Relaxed structures from a DFT study of a Si vacancy near the interface of SiO2 on Si(111)

They can include metastable forms and reference structures, such as a clean host or a free molecule. Learned potentials proposed many of the starting structures, and made any amorphous part.

A periodic cell (H6O85Si181, charge -1, net moment 1 μB), relaxed in r2SCAN:
272
Lattice="11.5491 0 0 0 13.3358 0 -0.2515 0.7446 30.4363" pbc="T T T"
Si 9.59 3.582 0.592
Si 7.67 0.184 0.687
Si 11.483 0.262 0.707
Si 0.061 6.865 0.732
Si 3.789 6.888 0.749
Si 1.897 10.238 0.704
Si 9.628 10.247 0.687
Si 5.649 10.316 0.69
Si 3.827 0.361 0.778
Si 1.999 3.418 0.781
Si 5.773 3.538 0.894
Si 7.648 6.824 0.86
Si 7.63 9.144 1.353
Si 1.898 12.486 1.416
Si 7.748 2.409 1.525
Si 11.501 2.47 1.496
Si 1.925 5.686 1.503
Si 9.644 5.773 1.494
Si 3.799 9.118 1.511
Si 11.532 9.104 1.474
Si 5.722 12.502 1.515
Si 9.594 12.455 1.518
Si 5.701 5.773 1.6
Si 3.877 2.464 1.769
Si -0.024 9.108 3.827
Si 7.66 9.137 3.761
Si 1.896 12.467 3.789
Si -0.017 2.432 3.886
Si 7.794 2.388 3.945
Si 1.907 5.73 3.866
Si 5.732 5.773 3.934
Si 9.629 5.769 3.856
Si 3.819 9.116 3.859
Si 5.745 12.47 3.87
Si 9.622 12.456 3.884
Si 3.858 2.443 4.058
Si 7.697 4.651 4.636
Si 1.889 7.979 4.602
Si 5.756 8.021 4.632
Si 9.58 8.018 4.596
Si -0.003 11.328 4.62
Si 7.674 11.343 4.621
Si 3.806 11.352 4.622
Si 1.901 1.313 4.693
Si 5.815 1.334 4.7
Si -0.026 4.651 4.674
Si 3.816 4.676 4.739
Si 9.726 1.265 4.888
Si 1.714 1.163 7.031
Si 5.781 1.339 7.033
Si -0.035 4.662 7.023
Si 7.691 4.656 6.99
Si 1.872 8.026 6.953
Si 5.74 8.016 6.989
Si 9.588 8.064 6.97
Si 3.805 11.356 6.985
Si 7.675 11.35 6.987
Si 0.012 11.568 6.954
Si 3.771 4.663 7.063
Si 9.843 1.177 7.412
Si 3.787 0.26 7.738
Si -0.05 6.914 7.748
Si 1.831 10.27 7.696
Si 9.659 10.326 7.729
Si 7.703 0.224 7.822
Si 1.846 3.454 7.756
Si 9.605 3.522 7.813
Si 5.744 3.579 7.767
Si 3.79 6.915 7.76
Si 7.675 6.91 7.768
Si 5.736 10.248 7.76
Si 11.16 0.408 9.782
Si 1.785 10.297 10.046
Si 3.688 0.28 10.096
Si 1.807 3.59 10.101
Si 5.697 3.611 10.109
Si 9.511 3.669 10.142
Si -0.079 6.96 10.108
Si 3.748 6.955 10.104
Si 7.6 6.967 10.131
Si 5.673 10.287 10.115
Si 9.538 10.309 10.098
Si 7.527 13.578 10.152
Si 1.626 12.573 10.648
Si 3.717 9.193 10.846
Si 3.754 2.523 10.867
Si 7.609 2.483 10.892
Si 11.397 2.501 10.859
Si 1.835 5.818 10.885
Si 5.664 5.832 10.898
Si 9.533 5.885 10.9
Si 7.613 9.202 10.895
Si 11.436 9.176 10.917
Si 5.597 12.497 10.93
Si 9.463 12.526 10.928
Si 1.715 12.502 13.063
Si 7.621 2.482 13.237
Si 11.422 2.497 13.206
Si 3.776 2.555 13.215
Si 9.551 5.864 13.241
Si 3.719 9.178 13.185
Si 1.844 5.827 13.251
Si 5.656 5.821 13.259
Si 7.609 9.193 13.261
Si 11.418 9.158 13.298
Si 5.637 12.501 13.288
Si 9.452 12.513 13.308
Si 1.837 1.386 13.81
Si 7.63 4.72 13.935
Si 5.657 8.074 13.928
Si 3.66 11.4 13.94
Si 5.67 1.418 14.015
Si -0.089 4.715 14.008
Si 1.83 8.05 14.029
Si 11.382 11.403 14.028
Si 9.532 1.404 14.112
Si 9.479 8.045 14.129
Si 3.735 4.743 14.165
Si 7.535 11.379 14.171
Si 1.889 1.353 16.097
Si 5.659 8.057 16.248
Si 7.666 4.676 16.251
Si 3.675 11.363 16.304
Si 5.676 1.425 16.36
Si -0.049 4.723 16.36
Si 1.85 8.051 16.388
Si 11.341 11.383 16.395
Si 9.572 1.42 16.508
Si 9.443 7.971 16.526
Si 3.742 4.747 16.615
Si 7.506 11.35 16.6
Si 3.754 13.59 17.007
Si 1.787 3.46 17.134
Si 1.726 10.289 17.075
Si 0.038 13.634 17.061
Si 5.769 3.656 17.151
Si 9.59 3.69 17.238
Si 7.415 6.81 17.157
Si -0.071 6.943 17.157
Si 5.503 10.177 17.24
Si 7.572 13.661 17.171
Si 3.82 7.065 17.296
Si 9.459 10.189 17.3
H 3.695 13.595 18.487
O 0.528 0.456 18.644
O 1.513 2.996 18.717
O 6.88 6.49 18.716
O 1.626 10.325 18.713
O 7.397 0.549 18.803
O 6.11 3.889 18.764
O 9.721 3.916 18.883
O 4.11 7.454 18.905
O 5.181 9.882 18.861
O 9.552 9.989 18.955
Si 1.185 1.638 19.539
Si 0.136 6.844 19.485
Si 6.537 5.186 19.647
Si 4.507 8.748 19.838
H 1.177 5.863 19.875
O 10.223 6.298 20.036
O 0.567 8.307 20.106
Si 1.586 9.58 20.137
O 7.951 11.687 20.09
Si 9.504 4.84 20.208
Si 8.015 13.295 20.156
O 2.527 1.102 20.268
O 9.535 13.795 20.337
Si 8.89 10.403 20.371
O 7.909 4.915 20.459
O 3.111 9.203 20.521
O 0.117 1.925 20.715
O 5.291 5.382 20.678
O 7.979 9.25 21.038
O 5.515 8.52 21.115
O 1.091 10.671 21.213
Si 10.626 0.913 21.431
O 10.026 10.754 21.448
O 7.206 13.815 21.419
O 4.766 1.402 21.543
O 10.128 4.193 21.535
Si 3.166 1.475 21.694
Si 6.701 9.174 22.033
Si -0.134 11.313 22.026
O -0.16 12.927 21.955
O 2.72 2.975 22.129
Si 5.184 5.521 22.287
Si 6.03 0.896 22.4
O 9.992 1.802 22.637
O 1.392 6.864 22.592
O 6.313 10.646 22.594
O 6.641 6.095 22.673
O 3.942 6.464 22.764
Si 10.424 3.361 22.873
O 2.653 13.787 22.85
H 0.614 7.283 22.965
O 5.104 4.122 23.097
O 0.421 3.416 23.245
O 5.581 12.999 23.314
O 6.602 2.031 23.38
O 7.088 8.412 23.434
Si 1.988 3.399 23.519
Si 2.552 6.367 23.613
O 0.01 10.852 23.556
Si 6.051 11.579 23.885
Si 7.025 6.9 24.005
O 9.699 4.029 24.139
O 2.43 4.829 24.061
Si 5.992 3.29 24.16
Si 2.281 0.719 24.414
O 8.426 6.344 24.633
O 2.364 2.312 24.657
O 0.759 13.617 24.683
O 7.226 4.077 24.811
O 4.828 11.055 24.797
O 7.349 11.755 24.854
H 9.869 13.098 24.888
O 2.386 7.167 25.02
Si 0.725 10.593 24.97
O 2.307 10.886 24.95
Si 8.648 4.779 25.08
O 5.801 6.62 25.053
O 0.585 9.031 25.306
O 5.038 2.854 25.386
O 3.317 13.254 25.362
Si 3.558 11.666 25.588
Si 11.119 13.076 25.643
Si 1.473 7.943 26.105
O 0.022 11.562 26.057
Si 7.55 11.959 26.455
O 9.096 4.671 26.631
Si 5.741 6.277 26.643
O 0.341 7.122 26.948
O 8.953 11.279 26.902
O 7.515 13.519 26.866
Si 5.11 3.257 26.953
O 5.819 4.715 27.047
O 10.962 13.981 26.958
O 7.04 7.057 27.162
O 2.465 8.589 27.213
O 6.374 11.208 27.237
O 3.778 11.438 27.178
O 4.36 6.8 27.26
O 3.652 3.323 27.616
O 5.942 2.13 27.744
O 8.511 2.404 27.758
O 10.956 3.167 27.798
O 10.647 9.362 27.817
O 1.586 1.766 27.924
Si 9.435 3.709 27.899
Si 7.331 1.349 27.975
Si 3.758 8.068 28.042
Si 5.032 10.821 28.009
Si -0.015 1.672 28.055
O 9.474 7.041 28.095
Si 10.918 7.769 28.084
O 4.886 9.217 28.06
Si 9.33 10.271 28.113
Si 7.979 7.624 28.313
O 8.089 9.237 28.292
Si 2.713 2.615 28.715
O 9.226 4.388 29.359
O 7.377 0.762 29.473
O 11.097 1.099 29.498
O 0.04 7.564 29.529
O 3.39 7.632 29.539
O 9.497 11.124 29.47
O 5.116 11.364 29.517
O 3.554 1.55 29.61
O 2 3.776 29.612
H 1.668 10.925 29.647
O 7.289 7.193 29.688
H 5.455 4.254 29.838

A periodic cell (H6O85Si181, charge -1, net moment 1 μB), relaxed in r2SCAN:
272
Lattice="11.5491 0 0 0 13.3358 0 -0.2515 0.7446 30.4363" pbc="T T T"
Si 9.48 3.593 0.586
Si 7.55 0.177 0.654
Si 11.384 0.259 0.717
Si 3.704 6.91 0.745
Si 11.537 6.873 0.731
Si 9.54 10.236 0.67
Si 5.56 10.316 0.694
Si 3.718 0.367 0.834
Si 1.889 3.421 0.787
Si 7.566 6.816 0.848
Si 1.799 10.274 0.754
Si 5.552 3.542 0.909
Si 7.54 9.136 1.342
Si 7.567 2.437 1.402
Si 11.395 2.472 1.492
Si 1.849 5.694 1.506
Si 9.566 5.779 1.489
Si 3.704 9.136 1.523
Si 11.442 9.11 1.488
Si 9.481 12.446 1.476
Si 1.784 12.514 1.503
Si 5.618 12.501 1.528
Si 5.603 5.785 1.593
Si 3.692 2.441 1.885
Si 7.569 9.128 3.749
Si 7.566 2.437 3.794
Si 9.547 5.766 3.845
Si 11.425 9.117 3.841
Si 9.495 12.454 3.826
Si 11.394 2.437 3.888
Si 1.827 5.749 3.871
Si 5.634 5.784 3.927
Si 3.727 9.136 3.873
Si 1.759 12.476 3.89
Si 5.632 12.473 3.88
Si 3.627 2.404 4.2
Si 9.46 1.329 4.648
Si 7.598 4.663 4.601
Si 1.802 7.999 4.617
Si 5.663 8.03 4.633
Si 9.491 8.006 4.585
Si 7.57 11.337 4.601
Si 5.657 1.345 4.695
Si 11.449 4.658 4.668
Si 11.397 11.332 4.657
Si 3.701 11.367 4.657
Si 3.724 4.678 4.753
Si 1.632 1.262 4.946
Si 9.658 1.19 6.984
Si 5.69 1.353 7.028
Si 7.658 4.656 6.961
Si 11.472 4.669 7.018
Si 5.695 8.031 6.989
Si 9.528 8.028 6.953
Si 1.818 8.064 6.971
Si 7.597 11.345 6.963
Si 3.719 11.371 7.018
Si 11.364 11.58 6.997
Si 3.758 4.702 7.074
Si 1.593 1.224 7.449
Si 7.645 0.243 7.727
Si 9.569 3.47 7.716
Si 11.463 6.919 7.746
Si 1.723 10.322 7.715
Si 9.56 10.262 7.708
Si 3.741 0.259 7.832
Si 1.836 3.561 7.841
Si 5.723 3.589 7.762
Si 3.751 6.95 7.774
Si 7.625 6.896 7.752
Si 5.672 10.261 7.761
Si 0.231 0.418 9.713
Si 7.734 0.264 10.067
Si 5.786 3.619 10.104
Si 9.615 3.605 10.063
Si -0.026 6.966 10.105
Si 3.826 6.976 10.117
Si 7.674 6.959 10.116
Si 1.864 10.287 10.066
Si 5.75 10.291 10.116
Si 9.613 10.315 10.065
Si 3.904 0.274 10.177
Si 1.916 3.676 10.169
Si 9.76 12.592 10.704
Si -0.001 2.505 10.828
Si 1.923 12.516 10.824
Si 3.858 2.541 10.889
Si 7.71 2.481 10.86
Si 5.74 5.839 10.897
Si 9.608 5.835 10.858
Si 1.912 5.886 10.927
Si -0.049 9.181 10.914
Si 3.8 9.2 10.858
Si 7.696 9.204 10.883
Si 5.833 12.5 10.929
Si -0.021 2.495 13.182
Si 7.718 2.481 13.208
Si 3.874 2.567 13.232
Si 9.628 5.848 13.207
Si 3.802 9.184 13.198
Si 7.694 9.195 13.243
Si 1.881 12.482 13.181
Si 9.63 12.547 13.162
Si 5.736 5.824 13.257
Si 1.922 5.854 13.281
Si -0.056 9.161 13.293
Si 5.78 12.507 13.284
Si 1.94 1.395 13.831
Si 7.71 4.714 13.919
Si 5.743 8.079 13.921
Si 5.775 1.424 14.008
Si -0.01 4.715 13.996
Si 1.906 8.073 14.049
Si -0.064 11.406 14.023
Si 3.821 11.39 13.995
Si 9.635 1.404 14.069
Si 9.558 8.034 14.105
Si 7.699 11.402 14.101
Si 3.816 4.755 14.176
Si 1.97 1.365 16.117
Si 7.734 4.68 16.236
Si 5.729 8.063 16.238
Si 5.762 1.433 16.352
Si 0.018 4.727 16.351
Si 1.917 8.067 16.403
Si 3.776 11.369 16.35
Si 11.409 11.389 16.389
Si 9.648 1.425 16.474
Si 9.512 7.968 16.505
Si 7.61 11.362 16.546
Si 3.811 4.753 16.624
Si 0.104 13.642 17.049
Si 3.842 13.607 17.022
Si 1.849 3.47 17.146
Si 5.842 3.661 17.148
Si 7.481 6.813 17.142
Si 1.798 10.307 17.085
Si 9.654 3.696 17.226
Si -0.006 6.946 17.152
Si 5.605 10.179 17.238
Si 7.656 13.662 17.152
Si 3.889 7.072 17.288
Si 9.527 10.187 17.286
H 3.795 13.64 18.503
O 0.557 0.473 18.641
O 1.548 3.013 18.728
O 6.936 6.497 18.698
O 1.657 10.362 18.722
O 7.468 0.537 18.782
O 6.189 3.892 18.759
O 9.764 3.921 18.873
O 4.177 7.463 18.895
O 5.308 9.869 18.863
O 9.562 9.972 18.94
Si 1.211 1.651 19.541
Si 0.212 6.841 19.48
Si 6.593 5.199 19.638
Si 4.585 8.752 19.826
H 1.26 5.863 19.855
O 10.306 6.288 20.043
O 0.65 8.305 20.095
Si 1.651 9.592 20.134
O 7.982 11.685 20.103
Si 9.557 4.842 20.203
Si 8.046 13.294 20.157
O 2.547 1.104 20.27
Si 8.923 10.398 20.362
O 9.56 13.796 20.363
O 7.964 4.947 20.457
O 3.188 9.234 20.488
O 0.143 1.933 20.718
O 5.335 5.39 20.657
O 5.566 8.496 21.115
O 8.026 9.25 21.061
O 1.156 10.656 21.239
Si 10.667 0.91 21.44
O 10.087 10.75 21.405
O 7.204 13.827 21.397
O 10.152 4.174 21.532
O 4.767 1.411 21.552
Si 3.168 1.474 21.704
O -0.107 12.922 21.939
Si 6.738 9.162 22.041
Si -0.089 11.308 22.014
O 2.708 2.966 22.147
Si 5.198 5.515 22.265
Si 6.033 0.888 22.394
O 1.39 6.785 22.582
O 6.322 10.628 22.591
O 10.048 1.791 22.66
O 6.645 6.091 22.678
O 3.945 6.447 22.743
Si 10.438 3.362 22.884
H 0.598 7.183 22.95
O 2.651 13.779 22.853
O 5.118 4.103 23.054
O 0.426 3.479 23.282
O 5.577 12.978 23.286
O 6.595 2.007 23.399
O 7.107 8.403 23.448
Si 1.993 3.398 23.543
O 0.001 10.852 23.55
Si 2.564 6.34 23.611
Si 6.04 11.563 23.874
Si 7.016 6.891 24.017
Si 5.97 3.278 24.15
O 9.665 4.01 24.131
O 2.487 4.808 24.096
Si 2.265 0.702 24.414
O 8.409 6.326 24.65
O 2.337 2.292 24.671
O 0.744 13.596 24.678
O 7.194 4.065 24.82
O 4.814 11.043 24.782
O 2.292 10.867 24.937
O 7.329 11.742 24.851
H 9.854 13.079 24.882
O 5.775 6.614 25.049
O 2.371 7.165 25.002
Si 0.709 10.579 24.964
Si 8.621 4.757 25.082
O 0.561 9.018 25.294
O 4.982 2.867 25.36
O 3.303 13.237 25.358
Si 3.542 11.648 25.576
Si 11.102 13.058 25.64
Si 1.456 7.935 26.092
O 0.009 11.545 26.055
Si 7.528 11.958 26.45
O 9.065 4.634 26.631
Si 5.705 6.261 26.638
O 7.506 13.524 26.838
Si 5.052 3.245 26.935
O 0.33 7.115 26.948
O 8.928 11.27 26.89
O 5.764 4.7 27.042
O 10.941 13.965 26.954
O 7.017 7.018 27.154
O 2.449 8.593 27.191
O 3.752 11.42 27.165
O 4.332 6.795 27.266
O 6.35 11.23 27.253
O 3.604 3.301 27.624
O 5.889 2.106 27.701
O 8.457 2.393 27.823
O 10.909 3.141 27.817
O 10.615 9.35 27.797
Si 9.392 3.692 27.914
Si 7.272 1.329 27.963
O 1.546 1.759 27.951
Si 3.733 8.073 28.035
O 4.874 9.21 28.045
Si 5.004 10.817 28.007
Si -0.054 1.648 28.066
O 9.449 7.027 28.081
Si 10.891 7.759 28.074
Si 9.293 10.25 28.093
Si 7.951 7.602 28.3
O 8.052 9.214 28.256
Si 2.663 2.621 28.741
O 9.191 4.412 29.353
O 7.257 14.037 29.445
O 11.054 1.064 29.503
O -0.005 7.571 29.53
O 3.34 7.663 29.532
O 9.443 11.093 29.456
O 5.049 11.353 29.517
O 1.95 3.792 29.626
O 3.484 1.57 29.671
O 7.251 7.182 29.675
H 1.572 11.022 29.695
H 5.045 4.266 29.874

A periodic cell (H6O85Si181, charge +2), relaxed in r2SCAN:
272
Lattice="11.5491 0 0 0 13.3358 0 -0.2515 0.7446 30.4363" pbc="T T T"
Si 7.617 0.207 0.645
Si 9.541 3.635 0.553
Si 11.44 0.291 0.691
Si 1.955 3.457 0.737
Si 0.031 6.912 0.735
Si 3.749 6.937 0.724
Si 1.851 10.284 0.719
Si 5.605 10.345 0.675
Si 9.589 10.269 0.665
Si 3.781 0.395 0.781
Si 5.672 3.601 0.828
Si 7.613 6.859 0.832
Si 7.59 9.175 1.329
Si 7.652 2.467 1.396
Si 11.456 2.515 1.438
Si 1.849 12.527 1.437
Si 1.896 5.723 1.479
Si 9.608 5.818 1.473
Si 3.755 9.159 1.504
Si 11.492 9.154 1.496
Si 5.677 12.531 1.498
Si 9.546 12.479 1.479
Si 5.657 5.824 1.567
Si 3.814 2.502 1.761
Si 7.62 9.165 3.733
Si 7.651 2.481 3.79
Si 11.473 2.505 3.817
Si 1.876 5.78 3.839
Si 9.59 5.813 3.826
Si 3.779 9.155 3.848
Si 1.855 12.503 3.815
Si 5.695 12.505 3.85
Si 9.55 12.486 3.835
Si 5.688 5.83 3.896
Si 11.481 9.153 3.851
Si 3.797 2.498 4.053
Si 9.57 1.369 4.62
Si 7.645 4.708 4.588
Si 11.492 4.707 4.64
Si 1.857 8.021 4.601
Si 5.718 8.065 4.617
Si 9.535 8.051 4.586
Si 3.77 11.383 4.623
Si 7.622 11.366 4.593
Si 11.482 11.397 4.624
Si 1.818 1.365 4.66
Si 5.748 1.371 4.67
Si 3.783 4.733 4.721
Si 7.642 4.72 6.946
Si 1.879 1.387 7.04
Si 5.745 1.377 7.01
Si 9.563 1.382 7.008
Si -0.056 4.712 6.985
Si 3.798 4.729 7.044
Si 1.864 8.021 6.952
Si 9.554 8.042 6.957
Si 5.722 8.058 6.974
Si 3.782 11.377 6.982
Si 7.633 11.363 6.955
Si 11.488 11.378 7.014
Si 9.555 3.615 7.744
Si 1.859 10.239 7.743
Si 7.649 0.238 7.765
Si -0.047 0.278 7.771
Si 3.811 0.258 7.779
Si 1.864 3.617 7.786
Si 5.736 3.607 7.768
Si -0.064 6.939 7.754
Si 7.634 6.936 7.767
Si 3.795 6.955 7.777
Si 5.711 10.271 7.767
Si 9.552 10.262 7.759
Si 3.774 0.274 10.138
Si 7.619 0.289 10.105
Si 1.86 3.566 10.125
Si 5.727 3.615 10.108
Si 9.543 3.573 10.082
Si -0.052 6.919 10.112
Si 3.777 6.941 10.119
Si 7.639 6.915 10.128
Si 1.812 10.238 10.089
Si 5.712 10.261 10.121
Si 9.588 10.25 10.118
Si 3.815 2.515 10.908
Si 7.638 2.489 10.917
Si 11.457 2.487 10.871
Si 1.867 5.81 10.93
Si 5.697 5.827 10.932
Si 9.587 5.812 10.902
Si 3.774 9.17 10.9
Si 7.643 9.16 10.944
Si 1.894 12.423 10.887
Si -0.075 9.121 10.971
Si 9.376 12.401 11.041
Si 5.716 12.458 10.963
Si -0.088 2.427 13.211
Si 9.58 5.81 13.242
Si 3.757 9.144 13.232
Si 1.796 12.45 13.221
Si 3.819 2.536 13.251
Si 7.656 2.454 13.26
Si 1.88 5.794 13.286
Si 5.685 5.789 13.29
Si -0.1 9.108 13.344
Si 7.643 9.15 13.3
Si 5.701 12.48 13.318
Si 9.509 12.481 13.382
Si 1.892 1.363 13.861
Si 5.713 1.395 14.05
Si -0.056 4.681 14.017
Si 7.66 4.689 13.962
Si 5.691 8.036 13.978
Si 3.758 11.349 14.026
Si 1.867 8.017 14.076
Si 11.43 11.345 14.093
Si 9.562 1.384 14.152
Si 3.771 4.718 14.213
Si 9.513 7.992 14.158
Si 7.567 11.329 14.226
Si 1.923 1.333 16.143
Si 7.692 4.645 16.274
Si 5.688 8.029 16.294
Si 5.706 1.401 16.39
Si -0.022 4.686 16.373
Si 1.878 8.02 16.428
Si 3.725 11.339 16.376
Si 11.367 11.35 16.45
Si 9.601 1.396 16.544
Si 9.476 7.922 16.551
Si 3.769 4.722 16.66
Si 7.544 11.322 16.652
Si 1.762 10.262 17.114
Si 0.067 13.609 17.092
Si 3.789 13.572 17.051
Si 1.81 3.438 17.171
Si 5.8 3.63 17.185
Si 7.444 6.775 17.19
Si -0.038 6.904 17.182
Si 7.599 13.64 17.205
Si 9.616 3.67 17.265
Si 3.848 7.04 17.342
Si 5.541 10.143 17.299
Si 9.49 10.14 17.336
H 3.731 13.601 18.53
O 1.509 2.986 18.739
O 6.908 6.454 18.735
O 1.661 10.311 18.741
O 0.552 13.776 18.662
O 7.404 0.544 18.82
O 6.153 3.859 18.784
O 9.741 3.907 18.895
O 4.129 7.434 18.937
O 5.209 9.85 18.902
O 9.566 9.916 18.974
Si 0.16 6.819 19.526
Si 1.191 1.626 19.575
Si 6.561 5.157 19.684
H 1.199 5.837 19.91
Si 4.521 8.723 19.889
O 10.234 6.287 20.036
O 7.978 11.66 20.03
O 0.583 8.294 20.1
Si 9.528 4.825 20.236
Si 1.6 9.568 20.172
Si 8.023 13.265 20.173
O 2.54 1.094 20.277
O 9.535 13.782 20.346
Si 8.897 10.376 20.382
O 7.934 4.887 20.488
O 3.121 9.182 20.55
O 0.109 1.912 20.726
O 5.301 5.358 20.684
O 7.976 9.24 21.054
O 5.526 8.494 21.152
O 1.091 10.661 21.23
O 10.03 10.753 21.444
O 7.198 13.737 21.439
Si 10.619 0.903 21.452
O 4.778 1.389 21.538
O 10.18 4.186 21.544
Si 3.181 1.468 21.71
Si -0.135 11.308 22.042
O -0.159 12.921 21.967
O 2.729 2.968 22.134
Si 6.706 9.174 22.063
Si 5.178 5.516 22.297
Si 6.03 0.875 22.41
O 9.975 1.798 22.643
O 1.373 6.86 22.596
O 6.309 10.652 22.592
O 6.629 6.112 22.672
O 3.925 6.452 22.749
Si 10.439 3.347 22.891
O 2.658 13.778 22.857
H 0.592 7.257 22.989
O 5.109 4.117 23.104
O 0.432 3.36 23.271
O 5.558 12.999 23.339
O 6.619 2.025 23.36
Si 2.001 3.385 23.532
O 7.091 8.423 23.463
Si 2.54 6.359 23.61
O -0.01 10.844 23.568
Si 6.036 11.574 23.892
Si 7.018 6.903 24.013
O 9.712 4.041 24.138
O 2.42 4.823 24.064
Si 6.005 3.276 24.152
Si 2.289 0.713 24.423
O 8.421 6.346 24.63
O 2.397 2.304 24.668
O 0.762 13.628 24.69
O 7.234 4.07 24.804
O 4.824 11.033 24.806
O 2.296 10.876 24.94
O 7.339 11.752 24.854
H 9.869 13.093 24.868
O 2.382 7.162 25.017
Si 0.714 10.588 24.978
Si 8.648 4.784 25.068
O 5.789 6.617 25.053
O 0.571 9.027 25.315
O 5.058 2.826 25.38
O 3.317 13.24 25.369
Si 3.547 11.651 25.582
Si 11.114 13.076 25.633
Si 1.479 7.948 26.101
O 0.021 11.568 26.063
Si 7.543 11.986 26.445
O 9.09 4.678 26.623
Si 5.738 6.27 26.64
O 7.52 13.555 26.833
Si 5.101 3.25 26.938
O 8.946 11.311 26.9
O 10.933 13.987 26.949
O 5.809 4.708 27.042
O 0.363 7.134 26.978
O 7.048 7.039 27.153
O 2.486 8.612 27.188
O 3.758 11.424 27.176
O 4.371 6.801 27.286
O 6.372 11.262 27.264
O 3.636 3.322 27.595
O 5.917 2.133 27.765
O 8.487 2.428 27.813
O 10.937 3.173 27.818
O 10.641 9.385 27.797
O 1.562 1.771 27.925
Si 9.421 3.728 27.89
Si 7.311 1.357 27.959
Si -0.04 1.672 28.039
Si 3.768 8.091 28.023
Si 5.024 10.835 27.999
O 9.481 7.059 28.107
Si 10.919 7.798 28.077
O 4.91 9.227 28.066
Si 9.32 10.285 28.087
Si 7.979 7.636 28.291
O 8.08 9.249 28.272
Si 2.688 2.635 28.69
O 9.219 4.45 29.337
O 7.344 0.724 29.45
O 11.082 1.091 29.491
O 0.023 7.638 29.546
O 3.361 7.684 29.527
O 9.489 11.122 29.463
O 5.071 11.381 29.515
O 3.512 1.583 29.625
O 1.985 3.812 29.586
O 7.278 7.216 29.673
H 1.605 10.995 29.663
H 5.25 4.347 29.784
